Simulation summary

Crystal; Space group; Case; Functional; Result
Nb3LaO9(10-2) surface; No. 11; -; r2SCAN; surface energy σ 0.58 J/m2
Mg2Ga2Se5; P-3m1; -; HSE06; calculated electronic band gap 1.34 eV
Bi3AsTe6; R3m; -; HSE06+D3; calculated electronic band gap 0.45 eV
ScKSe4; No. 125; -; HSE06; "calculated minimum vertical gap between the valence and conduction bands 1.66 eV; calculated E_g (with SOC) 0.89 eV"
Pd8Tm3Sb4; No. 225; -; PBEsol; heat of formation -0.85 eV atom⁻¹
Sn4PbTe5; No. 139; -; evGW0; calculated electronic band gap 0.43 eV
AlCdSbTe; No. 160; start: r²SCAN; GW (G0W0@r2SCAN); calculated electronic band gap 2.26 eV
Nb16Li15O48; No. 146; -; r2SCAN; net spin moment 0.01 μB per atom
ZnInGeAs3; I-42d; -; r2SCAN+rVV10; bulk modulus B_0 67 GPa
In6Ba4O13; No. 45; -; HSE06; calculated electronic band gap 1.63 eV
half-Heusler SnNiTh; -; -; HSE06; calculated minimum vertical gap between the valence and conduction bands 0.61 eV
α-NbBiO4; -; -; r2SCAN; heat of formation -2.31 eV atom⁻¹
ScNiP; Pnma; (100) surface, no spin; r2SCAN; work function Φ 2.56 eV
Hf2CoAl3; P63/mmc; -; r2SCAN; average volume per atom 16.1 Å3/atom
alpha-Mo2HfO8; -; neutral molybdenum-site vacancy, under molybdenum-rich conditions; r2SCAN+U; formation energy E_f 11.03 eV
Ni3Si4; No. 12; slab: large; r2SCAN; E_ads(N) − E_ads(O) (r2SCAN) 0.562 eV